HSE06-D3(BJ)//r2SCAN+rVV10 predicts that the etch step (*O)2SiF2 + HF(g) → (*O)SiF3 + *OH (HF breaking the Si-O back bond, with a neighbouring group of the surface as the proton's relay; once the site has reacted with 1 HF) on OH-covered amorphous SiO2 (4.1 nm⁻²) (at a site where one Si atom starts bonded to F at 1.57, F at 1.58, O at 1.59, O at 1.61 Å, 1.45 nm² cell) (remark: not checked against measurements; one patch of a glass that a learned potential made; one site of one small amorphous model; the surface is metastable, as it has a lower form) has an E_ads of the reactant prior to reaction (more negative = stronger binding) of -0.61 eV, an energy of reaction, separated reactants to product of -0.34 eV and a reaction energy relative to the separated reactants, at the most favorable site found of -0.58 eV.
HSE06-D3(BJ)//r2SCAN+rVV10 predicts that the etch step (*Si)2(*SiH)SiH + NH3(g) → (*Si)2SiH(NH2) + *SiH2 (NH3 breaking the Si-Si dimer bond) on Si(100)-(2×1), with one H on each dimer atom (1.18 nm² cell) (remark: not checked against measurements) has an E_ads of the reactant prior to reaction (more negative = stronger binding) of -0.21 eV and an energy of reaction, separated reactants to product of -0.31 eV.
ωB97M-V//r2SCAN+rVV10 with a CCSD(T) cluster correction gives the etch step (*Ge)(*Si)SiF2 + HF(g) → (*Si)SiF3 + *GeH (HF breaking the Si-Ge back bond; once the site has reacted with 1 HF) on Si0.5Ge0.5(100)-(2×1), with one H on each dimer atom (at a site where one Si atom starts bonded to F at 1.60, F at 1.60, Si at 2.35, Ge at 2.38 Å, 1.22 nm² cell) (remark: not checked against measurements; one random arrangement of the alloy) an E_ads of the reactant prior to reaction (more negative = stronger binding) of -0.14 eV and an energy of reaction, separated reactants to product of -1.09 eV.